a mean-field microkinetic model on rev-vdW-DF2 (worse than guessing on published processes) run on thermal HfSi ALD (HfCl4 → SiH2Cl2) on the Si-terminated (210) face of HfSi (axis convention b < c < a), doses: 10 Pa for 2 s then 100 Pa for 10 s, with 5 s purges (remark: this model missed its lab check; some by-products' volatility is assumed; no growth of HfSi; that may be false, as this functional puts deposition too far uphill) finished: net Hf deposition per ALD cycle at 400 °C = 0.00 atoms/nm², net Si deposition per ALD cycle at 400 °C = 0.00 atoms/nm²